Simulation summary

Task: estimate the r²SCAN result for near-interface trivalent germanium (two Ge back bonds, one O back bond), Al2O3 on Ge(001) (0.9 Å into the Ge from interface 1, the upper (001) face of Ge against Al2O3, total charge 0, reaction: Ge• + HCl → Ge-Cl + H) (remark: one path at one site in one model; the released atom ends up bonded, not free; not checked against measurements).
Answer: energy change from the isolated neutral dangling bond and gaseous HCl to the initial state 0.44 eV and transition-state energy relative to the isolated neutral dangling bond and gas-phase HCl 0.68 eV